Crystal  Symmetry  System  Theory  Remark  Result
Na2PdH4  I4/mmm  neutral Na vacancy, 28-atom cell  SCAN  -  net spin moment of the cell 1 μB; largest spin moment on one atom 0.209 μB
In$_3$Al$_3$P$_2$As$_4$  P3m1, no. 156  substitutional Si impurity at the P site (Si$_{\mathrm{P}}$) (next to 4 Al), 1 in 6  PET-OMat-S (machine-learned potential)  -  substitution energy 1.8 eV
intermetallic Ti$_3$InAl$_2$  P4/mmm, no. 123  substitutional Mo impurity at the Ti site (Mo$_{\mathrm{Ti}}$) (next to 8 Al and 4 Ti), 1 in 12  TM  doubtful: it includes the strain energy of another functional's geometry  substitution energy 0.5 eV
(110)-oriented intermetallic Fe$_5$Co$_3$PtNi surface  P4mm, no. 99  5.8 Å film  HSEsol  doubtful: it includes the strain energy of another functional's geometry  surface energy 2.6 J/m2
KCr3S5  C2/m  neutral Cr vacancy (site 4 of 4), 36-atom cell  optB88-vdW  not the ground state  calculated widest gap near the Fermi level 0.253 eV; calculated gap between filled and empty levels 0.000 eV
lanthanum ruthenium iron silicide LaRuFeSi$_2$  I$\bar{4}$m2, no. 119  (100) slab, 8.2 Å film  r²SCAN  -  net moment 0.3 μB/atom
(111)-oriented vacancy-ordered double perovskite rubidium hexachlorozirconate surface  -  5.8 Å film  BEEF-vdW  -  electron affinity 3.5 eV
titanium monofluoride (TiF)  R$\bar{3}$m, no. 166  nanosheet, 4 layers  MS-PBEl  -  density of states within about 0.2 eV of the Fermi level 0.325 states/eV per atom
lithium cyanide (LiCN)  Pnma, no. 62  (010) slab, 9.1 Å film  TASK  -  ionization energy 8.0 eV
silver zinc aluminum sulfide AgZn$_2$AlS$_4$  I$\bar{4}$2m, no. 121  -  DFT-LDA  -  elastic constant C33 104.8 GPa; elastic constant C44 36.57 GPa; Poisson's ratio (Hill average) 0.351; longitudinal speed of sound in a polycrystal 5.330 km/s; transverse speed of sound in a polycrystal 2.556 km/s; elastic Debye temperature 317.0 K
In2NP  Cm  neutral In vacancy (site 5 of 6), 36-atom cell, from the pure elements  PET-OMat-S (machine-learned potential)  -  defect formation energy 4.8 eV
Cu$_2$SiTe$_3$  Cm, no. 8  neutral Cu-on-Si antisite (Cu$_{\mathrm{Si}}$), 30-atom cell, from the pure elements  GGA-PBEsol  -  defect formation energy 0.0 eV